InSb2Se in Cm, monoclinic
functional: r2SCAN+rVV10
⟨ε_2^inter⟩ (800–2500 nm): 25

titanium molybdenum nitride Ti7MoN8 in Fm-3m, cubic
functional: r²SCAN
⟨ε_2^inter⟩ (800–2500 nm): 51

BaAu2SbAs in P21/m, monoclinic
functional: r2SCAN+rVV10
⟨ε_2^inter⟩ (800–2500 nm): 28

CaRu2GeAs in I4mm, tetragonal
functional: r²SCAN
⟨ε_2^inter⟩ (800–2500 nm): 15

intermetallic NbRu4Ga3 in Pmmm, orthorhombic
functional: r²SCAN
⟨ε_2^inter⟩ (800–2500 nm): 18

zirconium rhodium silicide ZrRh3Si2 in C2/m, monoclinic
functional: r²SCAN
⟨ε_2^inter⟩ (800–2500 nm): 35

intermetallic Co3Ni in Pmmn, orthorhombic
functional: r²SCAN
⟨ε_2^inter⟩ (800–2500 nm): 35

intermetallic RhBi3 in Pnma, orthorhombic
functional: r2SCAN+rVV10
⟨ε_2^inter⟩ (800–2500 nm): 37

BaIr2 in P6/mmm
functional: r²SCAN
⟨ε_2^inter⟩ (800–2500 nm): 12

ScHf2Si2 in P4/mbm
functional: r²SCAN
⟨ε_2^inter⟩ (800–2500 nm): 31

RuZn in P4/nmm
functional: r²SCAN
⟨ε_2^inter⟩ (800–2500 nm): 23

intermetallic Tm5NiPb3 in P63/mcm, hexagonal
functional: r²SCAN
⟨ε_2^inter⟩ (800–2500 nm): 30